When ZnGaAlTe₄ (I-4) is calculated with HSE06, the calculated band gap is 2.02 eV. When Sr₃Fe₂O₅Br₂ (I4/mmm) is calculated with HSE06+D3, the calculated band gap is 3.68 eV. When YSb₃Te₆ (R3m) is calculated with HSE06, the calculated band gap is 0.84 eV. When In₅SnSb₃Te (P1) is calculated with HSE06, the calculated band gap is 0.31 eV.